Simulation summary

Ag$_{3}$CsO$_{2}$ (P$\bar{3}$m1) (-1.6% biaxial strain parallel to (0001)) was studied in r²SCAN+rVV10, where its theoretical smallest direct gap equals 1.624 eV. Within PBEsol+D3, Cd$_{2}$Ge$_{2}$N$_{3}$Cl$_{3}$ (R3) is found to have a theoretical smallest direct gap of 1.018 eV. Within HSE06@PBE, chalcopyrite GaAgS$_{2}$ is found to have a theoretical smallest direct gap of 2.202 eV. In experiments on GaAgS2 (I-42d), the band gap is 2.67 eV. TlCl (Fm$\bar{3}$m) was studied in DFT (r2SCAN), where its theoretical smallest direct gap equals 2.718 eV. Measurements on TlCl (CsCl structure, Pm-3m) find a smallest direct gap of 3.41 eV (4.2 K, X6+ to X6-).